Computed values

crystal; symmetry; system; method; result
MoW2Nb; Fm-3m; -; rSCAN; "density of states within about 0.2 eV of the Fermi level 0.424 states/eV per atom; mean Fermi velocity 8.130 10⁵ m/s"
NbMoGe2; P3m1; -; mBEEF; density of states within about 0.2 eV of the Fermi level 0.510 states/eV per atom
Ag3Mg2Ca; P4/mmm; -; optPBE-vdW; density of states within about 0.2 eV of the Fermi level 0.398 states/eV per atom
Mn7Pd; Fm-3m; -3% equibiaxial strain in (001); HISS; "density of states within about 0.2 eV of the Fermi level 0.352 states/eV per atom; spin polarisation near the Fermi level -4.30 %; largest spin moment on one atom 3.755 μB"
PtSnGe; F-43m; -; DFT-PBEsol; "density of states within about 0.2 eV of the Fermi level 0.403 states/eV per atom; mean Fermi velocity 7.812 10⁵ m/s; shear modulus (Hill average) 18.25 GPa; Young's modulus (Hill average) 52.06 GPa; elastic constant C11 151.1 GPa; elastic constant C12 100.7 GPa"
AlPtCuTi; F-43m; -; DFT (LDA); "density of states within about 0.2 eV of the Fermi level 0.424 states/eV per atom; mean Fermi velocity 2.617 10⁵ m/s"
PbSnGe2Te6; P312; +0.5% equibiaxial strain in (0001); mBEEF; density of states within about 0.2 eV of the Fermi level 0.276 states/eV per atom
Au4ZrMg3; Im-3m; -; optB88-vdW; density of states within about 0.2 eV of the Fermi level 0.658 states/eV per atom